Simulation summary

Compound  Space group  Case  Method  Remark  Result
Au2Ag  P-3m1  (11-20) surface, 7.2 Å film  LDA  doubtful  electronic density of states near the Fermi level (within about 0.2 eV) 0.234 states/eV per atom
PtSTe  P3m1  -  PBE+rVV10L  -  electronic density of states near the Fermi level (within about 0.2 eV) 0.267 states/eV per atom; average v_F 4.916 10⁵ m/s